Calculated properties

With HSE06 on r2SCAN geometries, we obtain for a Ga atom (bonded to 5 O; 3.45 Å from the defect) at an O vacancy (charge +2; the missing O was bonded to 3 Ga; nearest metals Ga at 2.1 Å, Ga at 2.5 Å, Ga at 2.8 Å, Ga at 3.1 Å and Ga at 3.2 Å) in amorphous oxide of In and Ga in the atomic ratio 1:5 (remark: such values missed their lab check; a learned potential made the glass) a nuclear quadrupole coupling constant C_Q of ⁷¹Ga of 25.6 MHz.

Calculations on the Sc-Sc pair (Sc_{Hf}–Sc_{Hf}) in baddeleyite-type HfO₂ (in its lowest form at each charge) with DFT-r2SCAN (remark: not checked against measurements) yield an algebraically smallest eigenvalue of P_ij, the elastic dipole tensor, in the 0 charge state (positive if the crystal expands) of -3.8 eV, a middle principal value of the elastic dipole tensor P_ij at q = 0 (positive = expands the crystal) of 0.4 eV and a maximum eigenvalue of the elastic dipole tensor P_ij for q = 0 (positive = expansive) of 5.4 eV.

Calculations on CdS (P63mc) (wurtzite structure, in shear on (0001) along [1-100], other stresses relaxed) with DFT-r2SCAN yield a deformation energy (1.4% strain in shear) of 0.2 meV per atom, a deformation energy (3.5% strain in shear) of 1.4 meV per atom, a deformation energy (7% strain in shear) of 5.7 meV per atom, a deformation energy (10.5% strain in shear) of 12.7 meV per atom, a deformation energy (14% strain in shear) of 22.2 meV per atom and a deformation energy (17.5% strain in shear) of 33.9 meV per atom.

With r2SCAN+rVV10 on rev-vdW-DF2 geometries, we obtain for an ordered monolayer of the phosphonic acid C10H6F17O3P (R-PO(OH)2 → RPO3* + H2, R = 1H,1H,2H,2H-perfluorodecyl) on bare Au(111) substrate (remark: not checked against measurements; without the herringbone reconstruction; a small difference, which magnifies errors) a ΔE per added molecule (2.29 → 2.75 molecules/nm², ΔE < 0 favorable) of -0.1 eV and a ΔE per added molecule (2.75 → 3.43 molecules/nm², ΔE < 0 favorable) of 0.4 eV.

Calculations on the band of the Si-O stretch of OH bonded to Si (mixed with the bend of OH bonded to two Zn; one mode per cell) at the reacting site after the step O-SiH2(NEt2)* + H2O → O-SiH2(OH)* + HNEt2 (earlier: SiH2(NEt2)2 binds at O-H and loses NEt2 as HNEt2) on a-InGaZnO₄ (6.9 OH/nm²) (1.2 nm² cell) with r2SCAN+rVV10 (remark: such values missed their lab check in r2SCAN+rVV10; one small patch, and a learned potential made the glass; the product may have lower forms) yield a vibrational frequency in the harmonic approximation of 906 cm^-1.

With DFT-r2SCAN, we obtain for Cl interstitial migration in cubic Sc₂O₃ (#206) (path: the lowest for long-range travel, charge +1) (remark: not checked against measurements) a diffusion barrier of 1.83 eV.

Calculations on an ordered monolayer of the amine C10H6F17N (R-NH2 → RNH2*, R = 1H,1H,2H,2H-perfluorodecyl) on bare Re(0001) (3.81 molecules per nm², 1 per cell) with BEEF-vdW on rev-vdW-DF2 geometries (remark: not checked against measurements) yield a grafting energy per molecule from the vapour onto the ungrafted surface (favourable when negative) of -1.52 eV and a work function of the unfunctionalized surface of 5.24 eV.

Calculations on the etch step (*O)SiCl3 + Cl2(g) → *OCl + SiCl4(g) (Cl2 breaking the last Si-O back bond; once the site has reacted with 2 HCl) on OH-terminated amorphous SiO₂ (4.1 OH nm⁻²) (at the Si that starts bonded to O at 1.61, Cl at 2.01, Cl at 2.03 and Cl at 2.04 Å, whose 1.61 Å bond breaks, 1.45 nm² cell) with r2SCAN+rVV10 (remark: one patch of a glass that a learned potential made; one site of one small amorphous model; the surface is metastable, as it has a lower form) yield a ΔZPE_ads (before reaction) of 0.02 eV and a ZPE contribution to the overall reaction energy (reactants and products both separated) of -0.01 eV.

Calculations on an O atom (bonded to 2 In and 1 Ga; 2.58 Å from the defect) at interstitial H (charge -1; as H on metal; nearest metals Zn at 1.6 Å, Ga at 1.8 Å, In at 2.8 Å, In at 3.1 Å and In at 3.3 Å) in a-InGaZnO (In:Ga:Zn = 2:1:2) with DFT-r2SCAN (remark: not checked against measurements; a learned potential made the glass; usually not the lowest form at this charge; without the cell's charged background, about 0.2 eV higher per unit of positive charge; with the core hole its sign may differ) yield an initial-state O 1s core-level shift (CLS) from the mean O binding energy in the defect-free film of 0.32 eV and an O 1s binding energy shift in the initial-state approximation, relative to the same atom without the defect of -0.20 eV.

With DFT-r2SCAN, we obtain for Ru migration by the vacancy mechanism in IrAl (Pm-3m) (starting from Ru on Al's site and a vacancy of Al, whose lowest pair has Ru moved to Ir's site) (remark: not checked against measurements; the ideal crystal is unstable in this method; an upper bound; activation energies built on it missed their lab check) a 3D migration barrier of 2.08 eV and a highest saddle-point energy for solute jumps, relative to the most stable solute–vacancy pair of 1.87 eV.

With r2SCAN ΔSCF, we obtain for the Li-Ti pair (Li_{Al}–Ti_{Al}) in w-AlN (charge -1, atom: Ti with 4 N at 1.83 to 1.99 Å, part of the defect) (remark: such values missed their lab check, which had only other elements) a Ti 2p XPS chemical shift vs. Ti on the Al site (q = +1) of -1.23 eV, a Ti 2p initial-state CLS vs. Ti_Al (q = +1) of -1.24 eV and a Ti 2p XPS shift due to final-state effects (referenced to titanium substituting for aluminum in the +1 charge state) of 0.01 eV.

Calculations on the reaction N-Zr(C5H5)(NMe2)2* + NH3 + NH3 → N-Zr(C5H5)(NH2)(NMe2)* + HNMe2 + NH3 (co-reactant's ligand exchange; following N-H* + ZrCp(NMe2)3 → N-Zr(C5H5)(NMe2)2* + HNMe2; the grafted Zr is bonded to one NH of the surface) on β-Si₃N₄(0001) with NH₂ at 6.0 × 10¹⁴ cm⁻² and NH at 6.0 × 10¹⁴ cm⁻² (1.50 nm² cell) with rev-vdW-DF2//r2SCAN+rVV10 (remark: r2SCAN+rVV10 missed its lab check on barriers) yield a ΔE‡ relative to the adsorbed reactants of 0.69 eV, a transition-state energy relative to the separated reactants of 0.12 eV, an activation barrier for the reverse reaction, starting from the adsorbed products of 0.41 eV and an overall activation energy (maximum energy increase from any state to any later state, including desorption) of 0.80 eV.

Calculations on an O atom (neighbours Ga at 1.80 Å (which has 4 O), Zn at 1.91 Å (4 O), Zn at 1.92 Å (5 O); 3.78 Å from the defect) at an O vacancy (charge 0; the missing O was bonded to 2 Ga and 1 Zn; nearest metals Ga at 1.0 Å, Ga at 2.0 Å, Zn at 2.4 Å, Zn at 3.1 Å and Zn at 3.6 Å) in a-InGaZnO (In:Ga:Zn = 1:3:6) (1 eV broadening, energy scale calibrated to ZnO's measured peak) with LAK with a full core hole on r2SCAN geometries (remark: not checked against measurements; a learned potential made the glass) yield an O K-edge absorption cross section at the 1st of 2 peaks of 1.18 Mb and an O K-edge absorption cross section at the 2nd of 2 peaks of 0.34 Mb.

Calculations on a Pt-for-Si substitution (Pt_{Si}) in 4H-SiC (4H polytype, charge +1, spin 1/2, on the hexagonal site of Si, about Cs symmetry, nucleus: Pt with 4 C at 2.01 to 2.07 Å, part of the defect and with the most spin) with r2SCAN on HSE06 geometries (remark: transition-metal guests' couplings missed their lab check; much of the isotropic part may be the PAW potential's error; the orbital term is left out, and may be large; in a test radical the isotropic part was over 25% off the all-electron value) yield an isotropic ¹⁹⁵Pt hyperfine coupling constant A_iso of -537 MHz.

With PBEsol on r2SCAN geometries, we obtain for vacancy-mediated migration of Ta in Pd₂Si (#189) (on Pd's site, paired with a vacancy of Pd) (remark: not checked against measurements) a vacancy–solute binding energy, positive for attraction of 0.14 eV.

Calculations on the reaction AlH(CH3)2* → AlH(CH3)* + CH3* on Al-terminated Al3Ta(110) precovered with 8.6 CH3O per nm² (1.4 nm² cell) with harmonic transition-state theory on RPBE//rev-vdW-DF2 (remark: the surface itself rearranges; the layer rearranges into a lower form than its reference; an adsorbed state may be short-lived; the layer rearranges into a higher form than its reference, and a lower one may exist; the layer has a lower arrangement that the search missed; only an estimate, as no saddle converged) yield a log10(k_rev/s⁻¹) at 300 °C, per site at unit coverages of 2.2.